Compound & System & Method & Remark & out-of-plane d33,f of a substrate-clamped film [pm/V] \\
\hline
Hf0.5Zr0.5O2:Gd (Pca2₁, 6.25% cation-site substitution, 1.56% of O sites vacant for charge balance) & single-domain (111) epitaxial film at -2% in-plane biaxial strain, single Hf15Zr15Gd2O63 SQS, 1 ∥ long axis, 3 ∥ polarization defined relative to the fluorite phase & r²SCAN & not checked against measurements & -4.13 \\
wurtzite-type GaN with scandium substituted on 33.3% of the cation sites & (0001)-oriented film at -3% biaxial strain, single Ga32Sc16N48 special quasirandom structure, monodomain & r²SCAN+rVV10 & this method missed its lab check & 2.60 \\
polar orthorhombic (Pca21) HfO2 with Be on 3.12% of the cation sites and compensating vacancies on 1.56% of the O sites & (001) film at 0% biaxial strain, one quasi-random Hf31BeO63 cell, single domain, axis 1 the long one and 3 along the polarization as counted from fluorite & LDA & not checked against measurements & -4.83 \\
wurtzite AlN with Zn on 16.7% of the cation sites and Zr on 16.7% of the cation sites & (0001) film at +1% biaxial strain, one quasi-random Al32Zn8Zr8N48 cell, single domain & r²SCAN+rVV10 & this method missed its lab check & 9.74 \\